{"formula": "Y₄CuIn(001)", "sg": "P2₁/m, No. 11", "case": "8.4 Å film", "xc": "HSE06", "N(E) within ~0.2 eV of E_F [states/eV per atom]": 0.539}
{"formula": "VMo4", "sg": "C2/m", "case": "(100) surface, 12.6 Å film", "xc": "r2SCAN+SOC", "N(E) within ~0.2 eV of E_F [states/eV per atom]": 0.666}
{"formula": "BaYZn₂Ge₂(112̄0)", "sg": "P3̄m1, No. 164", "case": "6.4 Å film", "xc": "r2SCAN+SOC", "N(E) within ~0.2 eV of E_F [states/eV per atom]": 0.429}
{"formula": "AgCu₉(101)", "sg": "P4/mmm, No. 123", "case": "10.2 Å film", "xc": "PBEsol", "N(E) within ~0.2 eV of E_F [states/eV per atom]": 0.328}
{"formula": "ScAuIn", "sg": "P-62m", "case": "(10-10) surface, 11.0 Å film", "xc": "HSE06", "remark": "doubtful", "N(E) within ~0.2 eV of E_F [states/eV per atom]": 0.503}
{"formula": "CaTiIr₂Ge(100)", "sg": "I4̄m2, No. 119", "case": "8.1 Å film", "xc": "r2SCAN+D3(BJ)+SOC", "N(E) within ~0.2 eV of E_F [states/eV per atom]": 0.607}
{"formula": "Co2Pt6Ni", "sg": "Fmmm", "case": "(010) surface, 16.8 Å film", "xc": "r2SCAN", "N(E) within ~0.2 eV of E_F [states/eV per atom]": 0.782, "spin polarisation near the Fermi level [%]": -53.90, "largest on-site spin moment [μ_B]": 2.276}
{"formula": "IrPdZnSn", "sg": "I4̄m2, No. 119", "xc": "HSE06", "N(E) within ~0.2 eV of E_F [states/eV per atom]": 0.247, "average Fermi velocity [10⁵ m/s]": 9.673}
{"formula": "Au₂Ga₂Sn(0001)", "sg": "P6₃/mmc, No. 194", "case": "19.1 Å film", "xc": "HISS", "remark": "doubtful", "N(E) within ~0.2 eV of E_F [states/eV per atom]": 0.276}
{"formula": "PtAuGa2", "case": "(110) film, about 9 Å thick (on the ordered crystal's own axes)", "xc": "PBEsol", "N(E) within ~0.2 eV of E_F [states/eV per atom]": 0.343}
{"formula": "Zr₃NbN₄(112̄0)", "sg": "R3̄m, No. 166", "case": "6.4 Å film", "xc": "HSE06", "N(E) within ~0.2 eV of E_F [states/eV per atom]": 0.358}
{"formula": "ScNbGe", "sg": "P4/nmm, No. 129", "xc": "LDA", "N(E) within ~0.2 eV of E_F [states/eV per atom]": 1.048}
{"formula": "SrCa₂Al", "case": "(110) surface slab, about 8 Å thick (on the ordered crystal's own axes), with Y for the outermost Ca", "xc": "rMS-RPBEl", "N(E) within ~0.2 eV of E_F [states/eV per atom]": 1.054}
{"formula": "SrCuAsF(101)", "sg": "P4/nmm, No. 129", "case": "11.0 Å film", "xc": "HSE06", "N(E) within ~0.2 eV of E_F [states/eV per atom]": 0.250}
{"formula": "Pt₂AgCu₄", "sg": "R3m, No. 160", "xc": "PBEsol", "N(E) within ~0.2 eV of E_F [states/eV per atom]": 0.357, "polycrystalline shear modulus in the Voigt-Reuss-Hill approximation [GPa]": 71.67, "polycrystalline Young's modulus (Hill) [GPa]": 191.2, "C11 [GPa]": 336.3, "C12 [GPa]": 140.4, "C13 [GPa]": 119.5}
{"formula": "Sc₃Ag₂Ga₄", "sg": "C2/m, No. 12", "xc": "r2SCAN+rVV10", "N(E) within ~0.2 eV of E_F [states/eV per atom]": 0.533}
{"formula": "Ca₂Pd₆Sn(0001)", "sg": "P3̄m1, No. 164", "case": "17.9 Å film", "xc": "r2SCAN", "N(E) within ~0.2 eV of E_F [states/eV per atom]": 0.300}
{"formula": "YAuSi(101̄0)", "sg": "P6̄2m, No. 189", "case": "12.0 Å film", "xc": "HSE12", "N(E) within ~0.2 eV of E_F [states/eV per atom]": 0.141}
{"formula": "Ca2PdAu", "case": "(010) film, about 9 Å thick (on the ordered crystal's own axes)", "xc": "HISS+SOC", "remark": "doubtful", "N(E) within ~0.2 eV of E_F [states/eV per atom]": 0.407}
{"formula": "Ba₂PtCuZn₆(112̄0)", "sg": "R3̄m, No. 166", "case": "9.9 Å film", "xc": "r2SCAN+SOC", "N(E) within ~0.2 eV of E_F [states/eV per atom]": 0.459}
{"formula": "Hf₅In₃", "sg": "P4/mmm, No. 123", "xc": "BEEF-vdW", "N(E) within ~0.2 eV of E_F [states/eV per atom]": 0.882}
{"formula": "FeRhCo₂(100)", "sg": "I4̄m2, No. 119", "case": "7.2 Å film", "xc": "r2SCAN+rVV10", "N(E) within ~0.2 eV of E_F [states/eV per atom]": 0.759, "spin polarisation near the Fermi level [%]": -61.04, "largest on-site spin moment [μ_B]": 3.309}
{"formula": "Ti4Al3", "sg": "P63/m", "case": "(0001) surface, 11.2 Å film", "xc": "PBEsol", "N(E) within ~0.2 eV of E_F [states/eV per atom]": 1.017}
{"formula": "Sc₄IrNi₂(0001)", "sg": "R3̄m, No. 166", "case": "7.2 Å film", "xc": "LDA", "N(E) within ~0.2 eV of E_F [states/eV per atom]": 0.663}